Computed values

| crystal | symmetry | method | frequency of the strongest IR mode [1/cm] | maximum IR mode intensity [km/mol] | total infrared intensity [km/mol] | highest polar LO phonon frequency [1/cm] |
|---|---|---|---|---|---|---|
| monoclinic NaNiO2 | - | r²SCAN+U and HSE06 | 551 | 914 | 1691 | 689 |
| Y4O4Te3 | Amm2 | DFT-r2SCAN | 357 | 2754 | 9659 | 515 |
| C12H12Br2CdN2O2 | P-1 | r²SCAN+rVV10 and r²SCAN | 1636 | 1106 | 4117 | 3199 |
| Ag2 Cr2 S6 Sb1 | C2/m, No. 12 | r²SCAN and HSE06 | 309 | 585 | 2528 | 398 |
| NiGeO3 | R-3 | r²SCAN+U and HSE06 | 499 | 1205 | 3329 | 728 |
| P2 S6 Zr1 | Fdd2, No. 43 | r²SCAN+rVV10 and r²SCAN | 580 | 638 | 3909 | 618 |
| gadolinium aluminum oxide Gd4Al4O11 | Pm, No. 6 | r²SCAN and PBEsol | 406 | 2277 | 18065 | 742 |
| Ba1 F1 N1 Sr1 | R3m, No. 160 | DFT-r2SCAN | 236 | 1918 | 2906 | 481 |